{"formula": "ThPbF6", "sg": "P-6m2", "xc": "DFT (PBE)", "E_form [eV per atom]": -3.39}
{"formula": "MoSrRa2O6", "sg": "I4/m", "xc": "DFT (r2SCAN)", "E_form [eV per atom]": -2.82}
{"formula": "Ga3Ni2CoTh3", "sg": "P-62m", "xc": "DFT (r2SCAN)", "E_form [eV per atom]": -0.57}
{"formula": "Pt2TaLi", "sg": "Cm", "xc": "DFT (r2SCAN)", "E_form [eV per atom]": -0.59}
{"formula": "strontium tetraborate", "sg": "Pmn2_1", "xc": "DFT (r2SCAN)", "E_form [eV per atom]": -2.82, "experiment": "formation enthalpy -3332.6 kJ/mol (orthorhombic, 298 K)"}
{"formula": "SnZnSr", "sg": "P6_3/mmc", "xc": "DFT (PBE)", "E_form [eV per atom]": -0.53}
{"formula": "BaSi6ON8", "sg": "Imm2", "xc": "DFT (r2SCAN)", "E_form [eV per atom]": -1.54}
{"formula": "sodium yttrium chloride", "sg": "R-3", "xc": "r²SCAN+rVV10", "E_form [eV per atom]": -2.36}
{"formula": "Bi2Pd2YLu", "sg": "P-4m2", "xc": "r²SCAN+rVV10", "E_form [eV per atom]": -1.01}
{"formula": "Pb2AlMg5K2", "sg": "I4/mmm", "xc": "DFT (r2SCAN)", "E_form [eV per atom]": -0.17}
{"formula": "V5Li2F12", "sg": "P312", "xc": "DFT (PBE)", "E_form [eV per atom]": -2.52}
{"formula": "Ba4Rb2S5", "sg": "P-3m1", "case": "nonmagnetic calculation", "xc": "DFT (r2SCAN)", "E_form [eV per atom]": -2.04}